compound & symmetry & case & theory & remark & net magnetic moment μ [Bohr magnetons per atom] \\
\hline
AlCoRu & No. 156 & lattice fixed to that of CoAgAl & r2SCAN & - & 0.70 \\
Co₃CuSn₄ & No. 156 & - & LDA & - & 0.42 \\
Fe₃GaN & No. 63 & - & r2SCAN & - & 1.34 \\
Ag2UF6 & P-62m & - & PBEsol+SOC & - & 0.18 \\
TaCoNiGa & F-43m & on the lattice of TaCoNiAl & MS2 & - & 0.40 \\
Mn3Se4 & P63/m & - & HSE06 & - & 1.81 \\
Co₂Y₃Zn & No. 123 & - & PBEsol+SOC & - & 0.10 \\
C4H12F2CuN20 & P4nc & - & r²SCAN+D3(BJ)-ATM & - & 0.03 \\
MnNbO₃ & No. 167 & ferromagnetic (0001) sheets with alternating magnetization & BEEF-vdW & - & 0.00 \\
PuPt3 & Pm-3m & - & r²SCAN-L & doubtful: the cell isn't fully relaxed & 1.13 \\
Au₂MnPt₉ & No. 123 & (100) in-plane biaxial strain of -1.5% & OFR2 & - & 0.38 \\
IrNi₅ & No. 123 & - & HLE17 & - & 0.63 \\